{"compound": "rhombohedral intermetallic PdIr", "space_group": "R-3m, #166", "system": "-1.2% biaxial strain parallel to (0001)", "method": "DFT (PBE)", "density of states within about 0.2 eV of the Fermi energy [states/eV per atom]": 1.314, "average electron speed at the Fermi level [10⁵ m/s]": 3.847, "elastic strain energy [meV/atom]": 7.431, "direction-averaged in-plane stress σ_ip (positive for tension) [GPa]": -6.846}
{"compound": "AgGaSeTe", "system": "ultrathin sheet", "method": "WC", "density of states within about 0.2 eV of the Fermi energy [states/eV per atom]": 0.927}
{"compound": "CsCl-type YZn", "method": "optB86b-vdW", "density of states within about 0.2 eV of the Fermi energy [states/eV per atom]": 1.146, "average electron speed at the Fermi level [10⁵ m/s]": 2.940}
{"compound": "B2 VRu", "space_group": "Pm-3m", "method": "DFT (PBEsol)", "density of states within about 0.2 eV of the Fermi energy [states/eV per atom]": 1.517, "average electron speed at the Fermi level [10⁵ m/s]": 3.091, "free-carrier plasma energy averaged over all directions [eV]": 6.046, "direction-averaged ρλ [10⁻¹⁶ Ω m²]": 5.056}
{"compound": "tetragonal intermetallic PtTl2", "space_group": "I4/mcm, #140", "method": "r2SCAN meta-GGA", "remark": "doubtful", "density of states within about 0.2 eV of the Fermi energy [states/eV per atom]": 0.340}
{"compound": "rhombohedral NbSiC2", "space_group": "R3m, #160", "method": "DFT-LDA", "density of states within about 0.2 eV of the Fermi energy [states/eV per atom]": 0.460, "average electron speed at the Fermi level [10⁵ m/s]": 3.456, "free-carrier plasma energy averaged over all directions [eV]": 3.858, "ab-plane unscreened plasma frequency [eV]": 3.862, "free-carrier plasma energy in the c direction [eV]": 3.849, "direction-averaged ρλ [10⁻¹⁶ Ω m²]": 13.63}
{"compound": "ZrVS2Se2", "system": "ultrathin sheet", "method": "DFT (PBEsol)", "density of states within about 0.2 eV of the Fermi energy [states/eV per atom]": 0.521, "spin polarisation in the vicinity of the Fermi level [%]": 60.26}
{"compound": "K2TlIn", "space_group": "F-43m", "system": "-2.4% uniaxial strain along [110]", "method": "PBE+SOC", "density of states within about 0.2 eV of the Fermi energy [states/eV per atom]": 0.205, "average electron speed at the Fermi level [10⁵ m/s]": 4.753}
{"compound": "Co2PdNi2", "space_group": "R-3m", "system": "+2% biaxial strain in the (0001) plane", "method": "DFT (PBEsol)", "density of states within about 0.2 eV of the Fermi energy [states/eV per atom]": 1.305, "spin polarisation in the vicinity of the Fermi level [%]": -74.76, "maximum local spin moment [μ_B]": 1.790, "elastic strain energy [meV/atom]": 11.84, "direction-averaged in-plane stress σ_ip (positive for tension) [GPa]": 8.085}
{"compound": "rhombohedral GaAlNSb", "space_group": "R3m, #160", "system": "at 4 GPa", "method": "PBE+D3(BJ)", "remark": "doubtful: the k-mesh, or the interpolation on it, may be too coarse", "density of states within about 0.2 eV of the Fermi energy [states/eV per atom]": 0.242, "average electron speed at the Fermi level [10⁵ m/s]": 8.951}
{"compound": "NbSi3C4", "space_group": "P3m1", "method": "optB88-vdW", "density of states within about 0.2 eV of the Fermi energy [states/eV per atom]": 0.419}
{"compound": "cubic Fe", "space_group": "Fm-3m, #225", "system": "ε_biax = +1.6% in the (001) plane, all other strains zero", "method": "r2SCAN meta-GGA", "remark": "doubtful", "density of states within about 0.2 eV of the Fermi energy [states/eV per atom]": 1.615, "average electron speed at the Fermi level [10⁵ m/s]": 3.732}
{"compound": "monoclinic intermetallic Fe2CoPdNi4", "space_group": "C2/m, #12", "system": "-1.5% [010] uniaxial strain", "method": "DFT (PBE)", "density of states within about 0.2 eV of the Fermi energy [states/eV per atom]": 0.745, "spin polarisation in the vicinity of the Fermi level [%]": -59.23, "maximum local spin moment [μ_B]": 2.906, "elastic strain energy [meV/atom]": 1.199, "σ (uniaxial, tension positive) [GPa]": -2.112}
{"compound": "C15 SrIr2", "system": "-3.6% [111] uniaxial strain", "method": "SCAN", "remark": "doubtful: the average over energy may be far from the value at the Fermi level itself, and can even change the other way", "density of states within about 0.2 eV of the Fermi energy [states/eV per atom]": 1.049}
{"compound": "delta-Ni5Ga3", "system": "+3% [100] uniaxial strain", "method": "DFT (PBE)", "density of states within about 0.2 eV of the Fermi energy [states/eV per atom]": 0.458, "elastic strain energy [meV/atom]": 2.951, "σ (uniaxial, tension positive) [GPa]": 2.932}
{"compound": "NbTi3C4", "space_group": "Pmmm", "system": "-2.4% biaxial strain in the (001) plane", "method": "DFT (PBEsol)", "remark": "doubtful: the k-mesh, or the interpolation on it, may be too coarse", "density of states within about 0.2 eV of the Fermi energy [states/eV per atom]": 0.244}
{"compound": "Ti2TaVSi4", "space_group": "Pmm2", "system": "+0.5% biaxial strain in the (001) plane", "method": "vdW-DF-cx", "density of states within about 0.2 eV of the Fermi energy [states/eV per atom]": 0.512}
{"compound": "trigonal TaSi2CGe2", "space_group": "P3m1, #156", "method": "DFT (PBEsol)", "remark": "doubtful: the cell's symmetry or starting geometry may have kept it from a lower structure", "density of states within about 0.2 eV of the Fermi energy [states/eV per atom]": 0.347}
{"compound": "cubic intermetallic Pd2AuBi", "space_group": "Fm-3m, #225", "method": "RPBE", "density of states within about 0.2 eV of the Fermi energy [states/eV per atom]": 0.344, "average electron speed at the Fermi level [10⁵ m/s]": 8.331}
{"compound": "CuAu-type NaBi", "system": "at 0.5 GPa", "method": "r2SCAN meta-GGA", "density of states within about 0.2 eV of the Fermi energy [states/eV per atom]": 0.333, "average electron speed at the Fermi level [10⁵ m/s]": 11.54}
{"compound": "rhombohedral intermetallic NiAl3", "space_group": "R-3m, #166", "system": "+1.5% biaxial strain parallel to (0001)", "method": "rSCAN", "density of states within about 0.2 eV of the Fermi energy [states/eV per atom]": 0.282}
{"compound": "rutile VO2", "space_group": "P42/mnm", "method": "DFT (PBEsol)", "density of states within about 0.2 eV of the Fermi energy [states/eV per atom]": 0.502, "spin polarisation in the vicinity of the Fermi level [%]": 82.01, "maximum local spin moment [μ_B]": 0.794}
{"compound": "rhombohedral intermetallic Ni3Fe", "space_group": "R-3m, #166", "system": "under uniaxial strain of +2% in the [11-20] direction, other dimensions fixed", "method": "DFT (PBEsol)", "density of states within about 0.2 eV of the Fermi energy [states/eV per atom]": 1.227, "average electron speed at the Fermi level [10⁵ m/s]": 2.636, "spin polarisation in the vicinity of the Fermi level [%]": -68.00, "maximum local spin moment [μ_B]": 2.440, "elastic strain energy [meV/atom]": 4.336, "σ (uniaxial, tension positive) [GPa]": 6.533, "observed": "unstrained Ni3Fe (Pm-3m): ordered moment 3 μB (for Fe, ordered alloy, approximate value, neutron scattering)"}
{"compound": "tetragonal CrVCN", "space_group": "P4/mmm, #123", "method": "DFT (PBE)", "density of states within about 0.2 eV of the Fermi energy [states/eV per atom]": 0.859, "average electron speed at the Fermi level [10⁵ m/s]": 2.885, "spin polarisation in the vicinity of the Fermi level [%]": 26.54, "maximum local spin moment [μ_B]": 1.305}